DFT results

Q: What does rVV10 give for ScBr2I (C2/m, no. 12)?
A: The B0 is 18 GPa.

Q: What does SevenNet-0 (machine-learned potential) give for SrLa3Pd4As4 (C2/m, no. 12)?
A: The B0 is 80 GPa.

Task: estimate the PBEsol result for FrKCl2 (R-3m, no. 166).
Answer: B0 16 GPa

Task: estimate the MEAM (force field) result for Pd7Ni5 (C2/m, no. 12).
Answer: B0 188 GPa

Task: estimate the PBEsol result for HfTa3C2As2 (P3m1).
Answer: B0 224 GPa

Q: What does PBEsol give for TaVMo (P4/nmm, no. 129)?
A: The B0 is 223 GPa.

Task: estimate the PET-OMAD-S (machine-learned potential) result for Sc2CuAg3Al6 (P-6m2).
Answer: B0 98 GPa

Q: What does PBEsol give for Hg3Zn2SeTe4 (Imm2)?
A: The B0 is 47 GPa.

Q: What does PBEsol give for A15 Nb3Te?
A: The B0 is 183 GPa.

Task: estimate the PBEsol result for SrAcO2I (I4mm, no. 107).
Answer: B0 35 GPa

Task: estimate the rVV10 result for ZrSnSe4 (Imm2, no. 44).
Answer: B0 28 GPa

Task: estimate the PET-OMat-S (machine-learned potential) result for LaPt2Ni3 (P6/mmm).
Answer: B0 146 GPa

Task: estimate the PET-OMAD-S (machine-learned potential) result for LiScPdSn (F-43m, no. 216).
Answer: B0 93 GPa

Q: What does PBEsol give for Ba4SbTe2Cl (I4/mmm, no. 139)?
A: The B0 is 29 GPa.

Q: What does PET-MAD-S 1.6 (machine-learned potential) give for Zr4Rh4In3Ga (Imm2)?
A: The B0 is 122 GPa.

Q: What does PET-OMat-S (machine-learned potential) give for MnCrFe4Pt2Pd4 (P-1, no. 2)?
A: The B0 is 140 GPa.